formula; symmetry; case; theory; remark; result; experiment
Sc2InAlN4; Cmmm; -; GGA-PBE; -; directionally averaged hole effective mass (harmonic mean) 0.291 m₀; -
CdZnTe2; P3m1; -3% uniaxial strain along [11-20], other dimensions held; r²SCAN; -; directionally averaged hole effective mass (harmonic mean) 0.262 m₀; -
SnGeSiO6; P2, #3; -; optB88-vdW; doubtful; directionally averaged hole effective mass (harmonic mean) 2.984 m₀; -
wurtzite AlSb; -; -; GGA-PBEsol; -; "directionally averaged hole effective mass (harmonic mean) 0.208 m₀; Voigt–Reuss–Hill shear modulus 28.00 GPa; Hill-averaged Young's modulus 71.59 GPa; C11 95.29 GPa; C12 37.49 GPa"; "AlSb (F-43m): hole mass 0.4 m_e; AlSb (zincblende, F-43m): shear modulus 31.1 GPa (isotropic polycrystal average), Young's modulus 79.4 GPa (isotropic polycrystal average)"
CsGeBrCl2; P4/mmm, #123; -; GGA-PBEsol; -; "directionally averaged hole effective mass (harmonic mean) 0.048 m₀; Voigt–Reuss–Hill shear modulus 15.79 GPa; Hill-averaged Young's modulus 40.16 GPa; C11 64.15 GPa; C12 16.10 GPa"; -
lithium tungsten oxide Li2W2O7; P-1, #2; +1% biaxial strain in the (001) plane; GLLB-SC; doubtful; directionally averaged hole effective mass (harmonic mean) 5.345 m₀; -
barium calcium hafnium oxide Ba2CaHf3O9; P4/mmm, #123; -; LDA; doubtful; directionally averaged hole effective mass (harmonic mean) 1.291 m₀; -
Ga2AlBP4; P3m1, #156; -; r²SCAN; -; directionally averaged hole effective mass (harmonic mean) 0.321 m₀; -
Ta3NbO10; Pm; +4.5% shear strain between [100] and [010]; GGA-PBE; -; "directionally averaged hole effective mass (harmonic mean) 2.139 m₀; strain energy 5.221 meV per atom; σ_shear 2.608 GPa"; -
potassium gold sulfide KAu3S2; C2/m, #12; -2.25% biaxial strain in the (001) plane; PBE+D3; doubtful; directionally averaged hole effective mass (harmonic mean) 0.343 m₀; -
Na3LiO2; Pn-3m; -; WC; doubtful; directionally averaged hole effective mass (harmonic mean) 4.046 m₀; -
barium strontium titanium oxide BaSrTi2O6; P4/mmm, #123; -; GGA-PBEsol; doubtful; directionally averaged hole effective mass (harmonic mean) 1.127 m₀; -
indium aluminum oxide InAlO3; R32, #155; +0.5% biaxial strain in the (0001) plane; r²SCAN; doubtful; directionally averaged hole effective mass (harmonic mean) 1.742 m₀; -
YSc2B3N6; C2, #5; -; GGA-PBEsol; doubtful; directionally averaged hole effective mass (harmonic mean) 2.027 m₀; -
SnSi4Ge5; I-4, #82; +2% uniaxial strain along [100]; AM05; -; directionally averaged hole effective mass (harmonic mean) 0.115 m₀; -
CdInGaO4; Imma; -0.75% biaxial strain in the (100) plane; GGA-PBE; -; "directionally averaged hole effective mass (harmonic mean) 1.398 m₀; strain energy 1.263 meV per atom; average in-plane stress (tensile positive) -1.852 GPa"; -
yttrium scandium aluminum nitride Y2Sc3AlN6; Cm, #8; -; revTPSS; doubtful: the gap is so narrow that the bands may be inverted; directionally averaged hole effective mass (harmonic mean) 0.459 m₀; -
Sc3InN4; R-3m; -0.8% biaxial strain in the (0001) plane; GGA-PBE; -; "directionally averaged hole effective mass (harmonic mean) 0.402 m₀; strain energy 2.279 meV per atom; average in-plane stress (tensile positive) -3.653 GPa"; -
TiSiC2; R3m, #160; -1% biaxial strain in the (0001) plane; GGA-PBEsol; -; "directionally averaged hole effective mass (harmonic mean) 1.377 m₀; strain energy 3.064 meV per atom; average in-plane stress (tensile positive) -4.225 GPa"; -
CdSnO3; R32; -; GGA-PBE; doubtful; directionally averaged hole effective mass (harmonic mean) 1.729 m₀; -
rutile SnO2; -; -; GLLB-SC; -; directionally averaged hole effective mass (harmonic mean) 1.677 m₀; -
lead tin titanium oxide Pb3Sn2TiO9; Pm, #6; -0.8% biaxial strain in the (001) plane; GGA-PBEsol; -; "directionally averaged hole effective mass (harmonic mean) 0.767 m₀; strain energy 1.209 meV per atom; average in-plane stress (tensile positive) -1.558 GPa"; -
W4S3Se5; Cm; +1.5% biaxial strain in the (100) plane; PBE+D3(BJ); -; "directionally averaged hole effective mass (harmonic mean) 0.690 m₀; strain energy 6.439 meV per atom; average in-plane stress (tensile positive) 3.643 GPa"; -
La3ScO4Cl4; I4mm, #107; -; GGA-PBE; doubtful; directionally averaged hole effective mass (harmonic mean) 1.035 m₀; -